{"compound": "Rb2AgCoCl6", "space_group": "Fm-3m", "system": "neutral Ag-on-Rb antisite (AgRb), 40-atom cell, μi = μi(pure element)", "method": "GGA-PBEsol", "defect formation energy [eV]": 4.06}
{"compound": "Sc4Ru3Co", "space_group": "I4/mmm", "method": "SevenNet-0 (machine-learned potential)", "volume [Å³ per atom]": 16.3}